crystal & space group & functional & remark & result \\
\hline
2D heterostructure HfS2/MoxW1−xS2 (x = 0.25) & - & r2SCAN+rVV10 & - & interface binding energy 15.9 meV/Å²; d_interlayer 3.33 Å; interface dipole 0.0380 eV \\
I4/mmm La2O2Te(103) on F-43m ScNiSb(110), fit 2 & - & r2SCAN+rVV10 & - & separation work 0.985 J m-2; minimum distance across the interface d_min 2.02 Å; interface dipole -0.939 eV \\
tetragonal Ba2SnO4(001)/tetragonal BaTiO3(110) interface, coincidence cell 3 & - & r2SCAN+rVV10 with HSE06 band edges & - & valence band offset ΔEv (positive if lower in the substrate) 1.08 eV; conduction band offset ΔEc (positive if lower in the substrate) 2.22 eV \\
α-Pt2Si(112)/cubic BP(110) stack & - & r2SCAN+rVV10 & - & minimum distance across the interface d_min 2.25 Å; interface dipole 0.206 eV \\
monoclinic Ba2ZnO3(010)/cubic BaSnO3(110) interface, coincidence cell 2 & - & r2SCAN+rVV10 with HSE06 band edges & - & valence band offset ΔEv (positive if lower in the substrate) 2.13 eV; conduction band offset ΔEc (positive if lower in the substrate) 4.01 eV \\
tetragonal La2Pd2O5(100)/trigonal La2O3(0001) stack & - & r2SCAN+rVV10 & - & separation work 1.14 J m-2; minimum distance across the interface d_min 2.26 Å; interface dipole -0.592 eV \\
monoclinic Te2O5(100)/orthorhombic Sn2S3(001) stack & - & r2SCAN+rVV10 & - & separation work 0.801 J m-2; minimum distance across the interface d_min 1.68 Å; interface dipole 1.81 eV \\
cubic Laves phase YNi2(100)/cubic TaC(100) stack & - & r2SCAN+rVV10 & - & separation work 2.94 J m-2; minimum distance across the interface d_min 2.00 Å; work function difference (film minus the substrate) 0.375 eV \\
cubic BN(110)/tetragonal BaO2(001) stack, coincidence cell 2 & - & r2SCAN+rVV10 & - & separation work 0.428 J m-2; minimum distance across the interface d_min 2.59 Å; interface dipole 0.300 eV \\
2D heterostructure MoxW1−xS2 (x = 0.5)/WSe2 & - & r2SCAN+rVV10 with HSE06 band edges & - & conduction band offset ΔEc (positive if lower in the bottom layer) -0.481 eV \\
fcc Cu(111)/hexagonal LaSeF(10-12), coincidence cell 2 & - & r2SCAN+rVV10 with HSE06 band edges & this method failed a lab check: a barrier's change between two metals on one substrate & Ec − EF at the interface 0.606 eV; EF − Ev at the interface 1.84 eV \\
cubic CoAl2O4(100)/tetragonal BaTiO3(100) interface & - & r2SCAN+rVV10 with HSE06 band edges & - & valence band offset ΔEv (positive if lower in the substrate) -0.545 eV; conduction band offset ΔEc (positive if lower in the substrate) 1.26 eV \\
trigonal CaMg2Sb2(0001)/cubic Si(111) stack, coincidence cell 2 & - & r2SCAN+rVV10 & - & minimum distance across the interface d_min 2.66 Å \\
HfSe2 on PtSeTe & - & r2SCAN+rVV10 with HSE06 band edges & unreliable, as it has next to no gap; this method failed a lab check: barrier for holes & valence band offset ΔEv (positive if lower in the top layer) 0.933 eV \\
HfPt2Si & Cmcm & r²SCAN & - & formation energy -1.09 eV atom⁻¹ \\
tetragonal SnO(001)/palmierite-type Ba3V2O8(01-12) interface & - & r2SCAN+rVV10 with HSE06 band edges & - & valence band offset ΔEv (positive if lower in the substrate) 3.19 eV; conduction band offset ΔEc (positive if lower in the substrate) -1.91 eV \\
R-3m RbTbSe2(10-14) on I-42d CdSnAs2(110) & - & r2SCAN+rVV10 & - & separation work 0.542 J m-2; minimum distance across the interface d_min 2.68 Å; interface dipole -0.983 eV \\
fcc Au(100)/orthorhombic Mg2SiO4(100) & - & r2SCAN+rVV10 with HSE06 band edges & this method failed a lab check: a barrier's change between two metals on one substrate & Ec − EF at the interface 4.31 eV; EF − Ev at the interface 2.47 eV \\
P63mc CdSe(10-10) on P43212 Y2Ge2O7(001), fit 2 & - & r2SCAN+rVV10 & - & minimum distance across the interface d_min 2.23 Å \\
Fm-3m NaCl(100) on P21/c TaON(111) & - & r2SCAN+rVV10 with HSE06 band edges & - & valence band offset ΔEv (positive if lower in the substrate) -1.12 eV; conduction band offset ΔEc (positive if lower in the substrate) 2.49 eV \\
Be2Ge2P3Sb & C2 & r²SCAN & - & magnetic moment per atom 0.00 μB per atom \\
SrGe/SiGe(001) Schottky junction & - & r²SCAN & - & interface energy 0.369 J m-2 \\
tetragonal Ca4Sb2O(001)/rock-salt CdO(100) stack & - & r2SCAN+rVV10 & - & separation work 1.13 J m-2; minimum distance across the interface d_min 2.27 Å; interface dipole -0.0363 eV \\
cubic CsH(100)/rhombohedral Al2O3(01-12) stack & - & r2SCAN+rVV10 & - & separation work 0.728 J m-2; minimum distance across the interface d_min 1.64 Å; interface dipole -1.94 eV \\
cubic ZrO2(110)/half-Heusler NbFeSb(110) stack & - & r2SCAN+rVV10 & - & separation work 1.81 J m-2; minimum distance across the interface d_min 1.97 Å; interface dipole -1.27 eV \\
face-centered cubic Ag(100)/PbFCl-type BaHBr(001) stack & - & r2SCAN+rVV10 & this method failed a lab check: work of separation & separation work 0.446 J m-2 \\
NbN/SiGe(001) Schottky junction & - & r2SCAN with HSE06 band edges & this method failed a lab check: a barrier's change between two nitrides or other such compounds on Si or Ge & Ec − EF at the interface 1.03 eV; EF − Ev at the interface 0.00452 eV \\
fcc Pd(110)/rhombohedral TiNb3O6(10-11) stack & - & r2SCAN+rVV10 & this method failed a lab check: work of separation & separation work 1.44 J m-2 \\
monolayer MoS2/WSi2(110) interface & - & r2SCAN+rVV10 with HSE06 band edges & the sheet didn't stay whole; this method failed a lab check: a barrier's change between two contacts, against spectra & Ec − EF at the interface 0.543 eV; EF − Ev at the interface 1.53 eV \\
cubic CaO(100)/tetragonal PtS(101) stack & - & r2SCAN+rVV10 & - & separation work 1.04 J m-2; minimum distance across the interface d_min 2.24 Å; interface dipole -2.21 eV \\
a-SiO2/a-HfO2 (oxide layer: 50% Gd + 50% Ta) & - & r²SCAN & a learned potential made the glass & threshold-voltage change (ΔVTH) -0.164 V; Δt (thickness added to the stack) 3.01 Å; energy per cation with respect to the bulk crystalline oxide -0.075 eV \\
MAX-phase Ti2AlN(0001)/monoclinic Zn2V2O7(021) stack & - & r2SCAN+rVV10 & - & minimum distance across the interface d_min 2.00 Å; interface dipole -0.727 eV \\